C₂H₆O₆ (P2₁/c) / r²SCAN+D3(BJ) / lowest optical phonon at the zone centre (negative if imaginary): 67.01 cm⁻¹
CdGa₇ (Fm-3m) / GAM / lowest optical phonon at the zone centre (negative if imaginary): 61.51 cm⁻¹
ordered YAs₀.₇₅P₀.₂₅ (Pm-3m) / PET-OMat-S (machine-learned potential) / lowest optical phonon at the zone centre (negative if imaginary): 94.20 cm⁻¹
TaNb2W4Mo (R-3m) / HSE06 / lowest optical phonon at the zone centre (negative if imaginary): 129.9 cm⁻¹
Mo₄Nb₃Ta₂ (P-3m1) / MACE-MPA-0 (machine-learned potential) / lowest optical phonon at the zone centre (negative if imaginary): 107.3 cm⁻¹
CaGaLaPb (Amm2) / HSE06 / lowest optical phonon at the zone centre (negative if imaginary): 66.69 cm⁻¹
Ge5S3Te2 (Immm) / PET-MAD-S 1.6 (machine-learned potential) / lowest optical phonon at the zone centre (negative if imaginary): -157.0 cm⁻¹
magnesium orthogermanate (Mg₂GeO₄) (I4/mmm) / LDA / lowest optical phonon at the zone centre (negative if imaginary): -219.9 cm⁻¹
Ba₂Ni₃Pt (R-3m) / PBEsol / lowest optical phonon at the zone centre (negative if imaginary): 64.21 cm⁻¹
ordered Cs₀.₇₅Rb₀.₂₅GaH (Pm) / SevenNet-0 (machine-learned potential) / lowest optical phonon at the zone centre (negative if imaginary): 33.70 cm⁻¹
BiCl₆MnRb (P312) / PBEsol / lowest optical phonon at the zone centre (negative if imaginary): 30.75 cm⁻¹
MgPt₈ (I4/mmm) / MACE-MPA-0 (machine-learned potential) / lowest optical phonon at the zone centre (negative if imaginary): 76.79 cm⁻¹